Computed values

intermetallic Zr3Ir2RhGa3 (space group P-62m), (10-10) slab, 12.4-Å-thick slab by hybrid DFT (HSE06) => calculated band-gap energy 0.00 eV
intermetallic Ir4Ni5 (space group I4/mmm), (110) slab, 5.5-Å-thick slab by HSE03 => calculated band-gap energy 0.00 eV
AgSn2Sb3 (silver tin antimonide) (space group Cc), neutral tin vacancy (site 1 of 2), 36-atom simulation cell, with respect to the elemental phases by SG4 (remark: doubtful: it includes the strain energy of another functional's geometry) => E_f 0.98 eV
YScAgIn (space group F-43m) by optB88-vdW => near-Fermi-level density of states (DOS, window half-width ≈ 0.4 eV) 0.883 states/eV per atom
intermetallic Sc5Ru4Ga (space group P4/mmm), neutral scandium vacancy (site 3 of 3), 40-atom simulation cell, with respect to the elemental phases by OFR2 (remark: doubtful: it includes the strain energy of another functional's geometry) => E_f 3.52 eV
intermetallic Ti2PtCuAl2 (space group P-6m2), (11-20) slab, 6.5-Å-thick slab by DFT (r2SCAN) => near-Fermi-level density of states (DOS, window half-width ≈ 0.2 eV) 0.971 states/eV per atom
intermetallic La8CuSn2 (space group P-1) by DFT (r2SCAN) => near-Fermi-level density of states (DOS, window half-width ≈ 0.4 eV) 1.059 states/eV per atom, arithmetic mean of the Voigt and Reuss shear moduli 13.30 GPa, Young's modulus E in the Hill approximation 35.36 GPa, VRH Poisson's ratio 0.330, polycrystalline longitudinal sound velocity 2.816 km/s, polycrystalline shear wave velocity 1.419 km/s
LaRh2B2N (space group I4/mmm), neutral B-on-Rh antisite, 30-atom cell by DFT (r2SCAN) => mean outward NN displacement Δr around the defect -0.122 Å, largest displacement of a host atom 0.138 Å
intermetallic Rh5Sn (space group C2/m), (010) slab, 7.8-Å-thick slab by DFT (r2SCAN) => work function φ 4.96 eV
Li5CuO4 (lithium copper oxide) (space group C2/m), (100) slab, 4.5-Å-thick slab by hybrid DFT (HSE06) => conduction band minimum below the vacuum level 3.88 eV
Ti2WIn (space group P4/mmm), neutral Ti vacancy, 32-atom cell by DFT (r2SCAN) => near-Fermi-level density of states (DOS, window half-width ≈ 0.4 eV) 0.653 states/eV per atom
C2Nb4Si (space group Cmcm), antimony-for-silicon substitution, substitution level 1/6 by DFT (r2SCAN) => ΔE_sub 2.08 eV
LuAgTe2 (lutetium silver telluride) (space group P-3m1), (11-20) slab, 10.6-Å-thick slab by HSE12s => conduction band minimum below the vacuum level 3.94 eV
Na2Li2NpO5 (sodium lithium neptunium oxide) (space group Cm), (010) slab, 9.0-Å-thick slab by PBEsol+U => maximum site-projected spin moment 1.018 μB
CoPSe (space group P21/c), (100) surface, 16.6 Å film by DFT-PBEsol => surface energy 0.69 J/m2
TiVGe (titanium vanadium germanide) (space group I4/mmm), neutral titanium-on-germanium antisite, 30-atom simulation cell by DFT (r2SCAN) => near-Fermi-level density of states (DOS, window half-width ≈ 0.4 eV) 0.647 states/eV per atom